First-principles data

Pca2_1 HfO2 (001) slab in vacuum (6 cation layers), polar axis c, with 1 × (O replaced by NH) on each face per 26 Å² cell, faces named by its polarization as cut / r2SCAN+rVV10 (remark: not checked against measurements; the film left that phase as it relaxed, and what it became depends on the search) / excess stress per face along the cell's 5.01 Å edge (positive if tensile): -0.17 N/m / excess stress per face perpendicular to the cell's 5.01 Å edge (positive if tensile): 4.32 N/m